TlIn3O3(OH)5F in Pmn21; HSE06+D3; calculated band gap E_g 2.49 eV
Ca₃MnN₃ in P6₃/m; DFT (r2SCAN); average volume per atom 15.9 A^3/atom
Bi₂HgS₄ in C2/m; r2SCAN+rVV10; average volume per atom 28.6 A^3/atom
defect chalcopyrite zinc indium selenide, (101) face; r2SCAN+rVV10; E_surf 0.68 J m-2
KGd₂H₂S₂ in P6₃/mmc; DFT (r2SCAN); calculated density 4.92 g/cm^3; energy relative to the most stable decomposition products 33 meV/atom; energy of cohesion 4.29 eV/atom; DOS at E_F 0.29 per eV per atom
NdAsSe in Pnma; r2SCAN+rVV10; heat of formation -1.72 eV/atom
Y₂BiGaO₇ in Imma; DFT (r2SCAN); bulk elastic modulus 175 GPa
K₆Si₂H₅S₄F in P2₁; HSEsol; average volume per atom 21.9 A^3/atom
Cu3PaTe4 in P-43m; hybrid DFT (HSE06); calculated minimum direct energy gap 1.19 eV; bandgap calculated with spin–orbit coupling (SOC) 1.08 eV
Fe₃AlSi₂ in P4/mmm; DFT (r2SCAN); calculated density 6.43 g/cm^3; energy of cohesion 4.75 eV/atom; DOS at E_F 0.234 per eV per atom
Mg2Be17 in R-3m, (10-11) surface; DFT (r2SCAN) (remark: on the Be side of (10−11), next to Be); r²SCAN barrier height ΔE‡ for dissociating adsorbed H₂ 0.26 eV; r2SCAN transition-state energy for H₂ dissociation 0.00 eV; r2SCAN dissociative adsorption energy of H₂ (adjacent fragments) -1.31 eV
PdPtSb₂Se₂ in P2₁, (100) face; r2SCAN+rVV10; electron work function 4.98 eV
Ag₂₂Cu₈TiTa₈MoTe₃₆Se₄ in P-4; r2SCAN+rVV10; net magnetic moment μ 0.00 μB per atom
HgCd₂ZnO₄ in Pmn2₁; DFT (r2SCAN); shear modulus G 17 GPa; modulus of elasticity 50 GPa
Na₃LiBa₄Te₄F₄ in P-42m; hybrid DFT (HSE06); calculated band gap E_g 3.57 eV
Rb₃MgAu₁₀ in P2/m; DFT (r2SCAN); net magnetic moment μ 0.00 μB per atom
Sr₂IrTaO₆ in P2₁/c, Na-for-Sr substitution; the study of a defect (r2SCAN, against HSE06's band edges, with one trapped carrier's self-interaction removed); defect formation energy E_f (E_F at midgap, most favorable chemical potentials) -0.61 eV
Hf2Zr4Ru5Pd2Ag2 in I4/mmm; DFT (r2SCAN); average volume per atom 17.2 A^3/atom
Sr9Fe5WO21 in C2/m; r2SCAN+U; mass loss as O₂ in the first decomposition step 1.5 %
Sc₅GaS₄ in I4/m; DFT (r2SCAN); heat of formation -1.83 eV/atom
LiCa7Mg16F48 in P1; DFT (r2SCAN); average volume per atom 12.9 A^3/atom
ErAgSe2 in P212121; hybrid DFT (HSE06) (remark: 4f levels left out); calculated minimum direct energy gap 2.03 eV; bandgap calculated with spin–orbit coupling (SOC) 2.01 eV
Rb(As₄O₆)(BF₄) in F-43m; DFT (r2SCAN); calculated density 3.35 g/cm^3; energy relative to the most stable decomposition products 80 meV/atom; energy of cohesion 4.37 eV/atom
Fr₃SbTe₃ in R3m, (11-20) face; HSE06, as a correction to r2SCAN+rVV10 (remark: about 1.4 eV more on a face of like energy); ionisation energy calculated with HSE06 3.07 eV; E_vac − E_C (HSE06) 1.19 eV
Ba₃Pb₆Te₂Se₇ in P-31m; r2SCAN+rVV10; heat of formation -1.18 eV/atom
BaTiN₂ in P3₁21, interstitial He; DFT (r2SCAN); binding energy E_b of one inserted He atom -0.51 eV; volume change on inserting one He atom 2.6 Å^3; net spin moment change of the simulation cell after inserting one helium atom 0.00 μ_B
Cu6Al7GeO15(OH) in Pm; r2SCAN+U+rVV10; shear modulus G 47 GPa; modulus of elasticity 124 GPa
zinc orthoperiodate in P312; derived from HSE06, and from the study of doping limits (r2SCAN, against HSE06's band edges); Fermi energy range ΔE_F between the two doping limits 0.14 eV
Bi2Si2O7 in Aea2; a fit to the RPA's screening (on r2SCAN's bands); range-separation parameter of the model dielectric function 1.31 Å⁻¹
CuIrTe₄ in P2₁/c, (010) face; r2SCAN+rVV10; E_surf 0.66 J m-2
Rb₂LaSb₄O₁₂F in R-3; r2SCAN+rVV10; calculated density 5.25 g/cm^3; energy of cohesion 4.67 eV/atom
Sr₃SbBr₃ in I4₁32; DFT (r2SCAN); net magnetic moment μ 0.00 μB per atom